{"compound": "ordered Sn0.5Ge0.5(11-20) slab", "space_group": "No. 166", "system": "H-terminated 8.8 Å slab", "method": "BLYP", "ionization potential [eV]": 4.35}
{"compound": "ordered Ga0.5Al0.5P(11-20) slab", "space_group": "No. 160", "system": "slab thickness = 7.7 Å", "method": "PW91", "ionization potential [eV]": 5.63}
{"compound": "GeBi2Te4", "system": "V(Te)× (next to 3 Bi) in a sheet, 28-atom supercell", "method": "PBEsol", "remark": "doubtful", "ionization potential [eV]": 5.16}
{"compound": "low quartz (SiO2)", "system": "(0001) slab, slab thickness = 12.7 Å", "experiment": "SiO2 (amorphous): ionisation energy = 9.4 eV", "method": "PBEsol", "ionization potential [eV]": 8.39}
{"compound": "SiWO4(100) slab", "space_group": "No. 65", "system": "slab thickness = 6.4 Å", "method": "r2SCAN", "ionization potential [eV]": 5.04}
{"compound": "SnPbSSe(11-20) slab", "space_group": "No. 160", "system": "slab thickness = 6.4 Å", "method": "PBE", "ionization potential [eV]": 4.38}
{"compound": "GaPSe4(100) slab", "space_group": "No. 82", "system": "slab thickness = 9.0 Å", "method": "HSE06@PBE", "ionization potential [eV]": 6.44}
{"compound": "AlNO4(100) slab", "space_group": "No. 4", "system": "slab thickness = 3.9 Å", "method": "PBE0@PBE", "ionization potential [eV]": 9.78}
{"compound": "SnPbSTe(11-20) slab", "space_group": "No. 160", "system": "slab thickness = 8.8 Å", "method": "HSE06@PBE", "ionization potential [eV]": 4.86}
{"compound": "BaTe3(100) slab", "space_group": "No. 113", "system": "slab thickness = 15.8 Å", "method": "PBE", "ionization potential [eV]": 4.21}
{"compound": "beta-Ga2O3(100) slab", "space_group": "No. 12", "system": "slab thickness = 6.0 Å", "method": "LDA", "ionization potential [eV]": 7.38}
{"compound": "rock salt NaBr(001) slab", "space_group": "No. 225", "system": "slab thickness = 5.9 Å", "method": "HSE06@PBE", "ionization potential [eV]": 7.36}